Calculated properties

We ran HSE06 with spin–orbit coupling on Sb-doped a-Ti0.50(Si,Ge)0.50/Si0.5Ge0.5 contact sample 7 (dopant on Si site 1, plane 3, coordination: 3 Ge + 1 Si) and found that its segregation energy from the bulk is -0.58 eV and its shift of the electron barrier is -0.973 eV.